{"compound": "single oxygen solute atom on a substitutional site 3.7 Å below the (110) surface of copper", "system": "oxygen relaxes away from the ideal site", "method": "rev-vdW-DF2", "remark": "this method missed its lab check on pure metals", "O-for-Cu substitutional energy with μ(O) = E(H2O, gas) − E(H2, gas) and μ(Cu) = E(solid Cu) per atom [eV]": 2.51}
{"compound": "wurtzite GaN:Ca (6.25% of cation sites) with compensating N vacancies (2.08% of N sites)", "system": "fully relaxed Ga45Ca3N47 supercell, one special quasi-random structure", "method": "LDA", "remark": "not checked against measurements", "c-axis longitudinal speed of sound under open-circuit conditions [km s⁻¹]": 7.64}
{"compound": "a-GaZnO (Ga:Zn = 2:1)", "system": "O atom (bonded to 2 Ga and 1 Zn at 1.81 to 2.05 Å), non-defective cell, melt-quench realization 2", "method": "r2SCAN with semicore states", "remark": "such values missed their lab check; a learned potential made the glass", "¹⁷O quadrupole coupling constant (C_Q) [MHz]": -5.09}
{"compound": "bare Ru(0001)", "system": "band of the up-and-down vibration of H bonded to three Ru (one mode per cell) at the reacting site after the step NH3 → NH2* + H* (NH3 dissociates at a bond to H), 1.0 nm² cell", "method": "r2SCAN+rVV10", "remark": "not checked against measurements; the product may have lower forms", "surface-normal component of the infrared intensity per cell [km/mol]": 0.1}